With VASP (PBEsol with hybrid band edges), we obtain for 4H-SiC, doped with 10^17.5 cm⁻³ Al, grown at 1850 °C with anion share 1 a log10 of the holes per cm³ of 15.56, a log10 of the compensating charge per cm³ of 13.67, a log10 of the solubility per cm³ of 19.89 and a supersaturation of -1.62 eV. Calculations on 10^20.6 cm⁻³ Nb-doped WS$_2$ from growth at 850 °C and anion share 0.85 with HSE06 defect energies with mass action yield a log10 of the holes per cm³ of 20.60 and a supersaturation of 0.0697 eV.